Simulation summary

DFT-PBEsol gives BaSr2AlO4F in I4/mcm (-0.8% biaxial strain in the (110) plane) a volume of 14 Å³/atom.

rVV10 predicts that HgSnSeTe in R3m has a volume of 29 Å³/atom.

r2SCAN+rVV10 predicts that CdMg4Se3Te2 in Cm, No. 8 has a volume of 29 Å³/atom.

SCAN predicts that Mn2Al2Si in P-3m1 has a density of states within about 0.2 eV of the Fermi level of 0.560 states/eV per atom, a spin polarisation near the Fermi level of -54.98 % and a largest spin moment on one atom of 2.538 μB.

DFT-r2SCAN predicts that EuAuTeF in P4/nmm, No. 129 has a density of states within about 0.2 eV of the Fermi level of 1.694 states/eV per atom, a spin polarisation near the Fermi level of 99.94 %, a shear modulus (Hill average) of 10.32 GPa, a Young's modulus (Hill average) of 29.26 GPa, an elastic constant C11 of 91.92 GPa and an elastic constant C12 of 46.58 GPa.

DFT-PBEsol predicts that Ag2InSbSe4 in I-4m2, No. 119 (biaxially strained by +0.5% in the (001) plane) has a density of states within about 0.2 eV of the Fermi level of 0.272 states/eV per atom, an energy relative to the unstrained cell of 0.490 meV/atom and a mean in-plane stress, positive in tension of 0.749 GPa.

PBEsol+DMFT gives Nb3Se in Pm-3n, No. 223 a largest lasting moment of a d shell in the paramagnet of 0.075 μB, a largest instantaneous moment of a d shell of 1.722 μB and a mass enhancement of the quasiparticles of 1.088.

DFT-PBEsol gives Hf5CN4 in R-3m a density of states within about 0.2 eV of the Fermi level of 0.300 states/eV per atom.